Simulation summary

MgHg2BeTe4 (P-4m2, No. 115) / GGA-PBEsol / atomic volume: 30.7 A^3/atom
Ba2LaNbO6 (R-3, No. 148), same cell size and shape as Ba2LaBiO6 / DD-PBE0 / theoretical minimum direct band gap: 5.055 eV
Pd4AuIn (C2/m, No. 12), under 3 GPa / r²SCAN / distance from In to its farthest first-shell neighbor: 2.866 Å / volumetric strain: -1.750 %
SrZnO2 (R-3m, No. 166) / vdW-DF / c44: -3.41 GPa
ZnCdAl2I8 (P1, No. 1) / HSE06+D3(BJ) / theoretical minimum direct band gap: 3.451 eV / Hill shear modulus: 8.14 GPa / VRH Young's modulus: 20.11 GPa / Hill-averaged Poisson ratio: 0.236
Sn (Cmcm, No. 63) / GGA-PBEsol / softest optical mode frequency at q = 0 (negative if unstable): 17.22 cm-1 / average lattice thermal conductivity at 300 K: 5.208 W/(m·K) / mean phonon thermal conductivity κ_ph at 300 K, excluding phonon-isotope scattering: 5.310 W/(m·K); vs lab value: Sn (β (white tin), I41/amd): thermal conductivity = 0.64 W/(cm K)
Sc4Au4SnGe3 (P-43m, No. 215) / HSE12 (remark: doubtful: it includes the strain energy of another functional's geometry) / enthalpy of mixing ΔH_mix from the F-43m end members ScAuSn and ScAuGe: 11.64 meV/atom
ZnIn2Se4 (R3m) / SevenNet-l3i5+D3(BJ) (machine-learned potential) / Hill shear modulus: 11.62 GPa / VRH Young's modulus: 31.89 GPa / c11: 71.77 GPa / c12: 37.11 GPa / c13: 23.75 GPa / c33: 63.60 GPa
MgSnBi2 (I-42d, No. 122) / r²SCAN (remark: metallic, and in good metals electrons carry most of the heat; the lattice part leaves out scattering by electrons, so may be too high) / softest optical mode frequency at q = 0 (negative if unstable): 27.53 cm-1 / average lattice thermal conductivity at 300 K: 2.959 W/(m·K) / in-plane (⊥ c) lattice thermal conductivity at 300 K: 2.846 W/(m·K) / lattice contribution to the c-axis thermal conductivity at 300 K: 3.186 W/(m·K) / mean phonon thermal conductivity κ_ph at 300 K, excluding phonon-isotope scattering: 2.978 W/(m·K)
Te (P3121, No. 152) / GGA-PBEsol (remark: doubtful: two programs disagree under PBEsol) / linear thermal expansion coefficient parallel to the c axis at 300 K: 4.384 ppm/°C; vs lab value: linear thermal expansion coefficient = -1.6 10⁻⁶/K (trigonal, single crystal, along c, 293 to 373 K)
Rb2AuCuSe2 (C2/m, No. 12) / SevenNet-0 (machine-learned potential) / atomic volume: 34.9 A^3/atom
Zr3Ru6SnGe2 (Immm) / GGA-PBEsol / E_form: -0.61 eV/atom
Zn3CdIn2P2N8 (P1, No. 1) / r²SCAN / electron effective mass m*: 0.24 mₑ
HfZrO4 (Cmmm), at 3 GPa / r²SCAN / distance from Hf to its farthest first-shell neighbor: 2.081 Å / volumetric strain: -1.304 %
Ta2WCo (Fm-3m, No. 225) / GGA-PBEsol / Debye temperature Θ_D from the average sound velocity: 330.3 K
Mg2Zn4TeSSe4 (C2/m, No. 12) / PET-MAD-S 1.6 (machine-learned potential) (remark: without LO-TO splitting) / highest phonon wavenumber at q = 0 (without LO–TO splitting): 304 cm-1